* TlHBr2 (space group No. 140): DFT (PBEsol) bulk modulus 18 GPa
* Zn2MgCdS3Se (space group No. 6): DFT (PBEsol) bulk modulus 65 GPa